hydroxylated α-Al2O3(0001) surface with 15.3 nm⁻² of bridging OH, reaction O-H* + SiH3Cl → O-SiH3* + HCl (first ligand exchange), 1.37 nm² cell by transition-state theory on r²SCAN+rVV10 (remark: this method missed its lab check on barriers) => log10 of the rate of crossing the barrier in s⁻¹ (from the gas at 1 Torr, per free site, 100 °C) -2.9, log10 of the rate of crossing the barrier in s⁻¹ (from the gas at 1 Torr, per free site, 200 °C) -2.0, log10 of the rate of crossing the barrier in s⁻¹ (from the gas at 1 Torr, per free site, 300 °C) -1.4, log10 of the rate of crossing the barrier in s⁻¹ (from the gas at 1 Torr, per free site, 400 °C) -1.0, log10 of the rate constant of crossing the barrier in s⁻¹ (from the adsorbed state, 100 °C) 2.6, log10 of the rate constant of crossing the barrier in s⁻¹ (from the adsorbed state, 200 °C) 4.5
hydroxylated rutile SnO2(110) with 4.7 terminal OH and 4.7 bridging OH per nm², reaction O-ZnEt* + H2O → O-Zn(OH)* + C2H6 (co-reactant's ligand exchange; following O-H* + ZnEt2 → O-ZnEt* + C2H6; the grafted Zn is bonded to one O and one OH of the surface), 1.29 nm² cell by transition-state theory on r²SCAN+rVV10 (remark: this method missed its lab check on barriers; a lower path may exist; sensitive to the slab's thickness) => log10 of the rate of crossing the barrier in s⁻¹ (from the gas at 1 Torr, per free site, 200 °C) -0.4, log10 of the rate of crossing the barrier in s⁻¹ (from the gas at 1 Torr, per free site, 300 °C) -0.2, log10 of the rate of crossing the barrier in s⁻¹ (from the gas at 1 Torr, per free site, 400 °C) 0.1, log10 of the rate constant of crossing the barrier in s⁻¹ (from the adsorbed state, 100 °C) -1.1, log10 of the rate constant of crossing the barrier in s⁻¹ (from the adsorbed state, 200 °C) 1.8, log10 of the rate constant of crossing the barrier in s⁻¹ (from the adsorbed state, 300 °C) 3.7
β-Si3N4(0001) with a mixed termination of 6.0 NH2 nm⁻² and 6.0 NH nm⁻², etch step (*N)2(*NH)Si(CF3) + HF(g) → (*N)2(*NH)SiF + CHF3(g) (HF replacing CF3), 1.50 nm² cell by transition-state theory on HSE06-D3(BJ)//r²SCAN+rVV10 with a ωB97M-V cluster correction (remark: r2SCAN+rVV10 missed its lab check on barriers; a higher saddle may lie on the way; a lower path may exist) => log10 of the rate of crossing the barrier in s⁻¹ (from the gas at 1 Torr, per free site, 25 °C) -32.3, log10 of the rate of crossing the barrier in s⁻¹ (from the gas at 1 Torr, per free site, 250 °C) -16.7, log10 of the rate of crossing the barrier in s⁻¹ (from the gas at 1 Torr, per free site, 600 °C) -8.3, log10 of the rate constant of crossing the barrier in s⁻¹ (from the adsorbed state, 25 °C) -31.2, log10 of the rate constant of crossing the barrier in s⁻¹ (from the adsorbed state, 250 °C) -11.7, log10 of the rate constant of crossing the barrier in s⁻¹ (from the adsorbed state, 600 °C) -1.2
Ge(100)-(2×1):H, one H per surface dimer atom, reaction Ge-H* + SiH2Cl2 → Ge-Cl* + SiH3Cl (ligand's swap with surface hydrogen), 1.28 nm² cell by transition-state theory on RPBE//r²SCAN+rVV10 (remark: not checked against measurements) => log10 of the rate of crossing the barrier in s⁻¹ (from the gas at 1 Torr, per free site, 100 °C) -22.1, log10 of the rate of crossing the barrier in s⁻¹ (from the gas at 1 Torr, per free site, 200 °C) -17.1, log10 of the rate of crossing the barrier in s⁻¹ (from the gas at 1 Torr, per free site, 300 °C) -13.8, log10 of the rate of crossing the barrier in s⁻¹ (from the gas at 1 Torr, per free site, 400 °C) -11.4
Si(100)-(2×1):F with one F per dimer atom, etch step Cl2(g) → Cl (on a further Si and a further Si) + Cl (on the site's own Si), with the surface's Si-Si parted (the first reaction of Cl2 near the Si-Si back bond of (*Si)2SiF2; once the site has reacted with 1 F2), 1.18 nm² cell by transition-state theory on r²SCAN+rVV10 (remark: this method missed its lab check on barriers; a lower path may exist; another bond may react more easily) => log10 of the rate of crossing the barrier in s⁻¹ (from the gas at 1 Torr, per free site, 25 °C) -0.7, log10 of the rate of crossing the barrier in s⁻¹ (from the gas at 1 Torr, per free site, 250 °C) 0.5, log10 of the rate of crossing the barrier in s⁻¹ (from the gas at 1 Torr, per free site, 600 °C) 1.3, log10 of the rate constant of crossing the barrier in s⁻¹ (from the adsorbed state, 25 °C) 5.7, log10 of the rate constant of crossing the barrier in s⁻¹ (from the adsorbed state, 250 °C) 8.2
AlN(10-10) surface with one NH2 bonded to each topmost Al atom and one H to each topmost N atom, reaction N-AlCl2* + NH2 → N-AlCl(NH2)* + Cl (ligand's substitution by a radical; following N-H* + AlCl3 → N-AlCl2* + HCl; the grafted Al is bonded to one N and two NH2 of the surface), 0.93 nm² cell by transition-state theory on RPBE//r²SCAN+rVV10 (remark: not checked against measurements; a barrierless path may exist; the products lie above the transition state) => log10 of the rate of crossing the barrier in s⁻¹ (from the gas at 1 Torr, per free site, 100 °C) -6.3, log10 of the rate of crossing the barrier in s⁻¹ (from the gas at 1 Torr, per free site, 200 °C) -4.3, log10 of the rate of crossing the barrier in s⁻¹ (from the gas at 1 Torr, per free site, 300 °C) -3.0, log10 of the rate of crossing the barrier in s⁻¹ (from the gas at 1 Torr, per free site, 400 °C) -2.1
Cu(111) clean surface, reaction N2H4 → NHNH2* + H* (dissociative adsorption), 0.88 nm² cell by transition-state theory on RPBE//r²SCAN+rVV10 (remark: r2SCAN+rVV10 missed its lab check on barriers) => log10 of the rate of crossing the barrier in s⁻¹ (from the gas at 1 Torr, per free site, 100 °C) -15.0, log10 of the rate of crossing the barrier in s⁻¹ (from the gas at 1 Torr, per free site, 200 °C) -11.5, log10 of the rate of crossing the barrier in s⁻¹ (from the gas at 1 Torr, per free site, 300 °C) -9.2, log10 of the rate of crossing the barrier in s⁻¹ (from the gas at 1 Torr, per free site, 400 °C) -7.5
clean InSb (110) facet, reaction Si2H6(g) → SiH3* + SiH3* (dissociative adsorption; SiH3 goes to the In atom and SiH3 to the Sb atom) at two bonded surface atoms (bare In and bare Sb), 1.80 nm² cell by transition-state theory on RPBE//r²SCAN+rVV10 (remark: r2SCAN+rVV10 missed its lab check on barriers) => log10 of the rate of crossing the barrier in s⁻¹ (from the gas at 1 Torr, per free site, 300 °C) -12.8, log10 of the rate of crossing the barrier in s⁻¹ (from the gas at 1 Torr, per free site, 400 °C) -10.5, log10 of the rate of crossing the barrier in s⁻¹ (from the gas at 1 Torr, per free site, 500 °C) -8.8